Simulation summary

| crystal | system | functional | remark | reactive adsorption energy from the gas (negative if exothermic) [eV] |
|---|---|---|---|---|
| CH2 adsorbed on Si(111), with one H on each top Si atom | coverage 0.87 per nm², reacted: CH3 (with H from the surface, on Si) | r2SCAN+rVV10 | not checked against measurements | -4.78 |
| XeF₂ on dried a-SiO₂, free OH density 1.4 × 10¹⁴ cm⁻², with strained, exposed Si | coverage 0.69 per nm², reacted: split into XeF (on O) and F (on Si), 1 Xe-F bond opened | RPBE-D3//r2SCAN+rVV10 | the same calculation in r2SCAN+rVV10 missed its lab check; one small patch, and a learned potential made the glass; the surface is metastable, as it has a lower form; other products may be lower | -2.92 |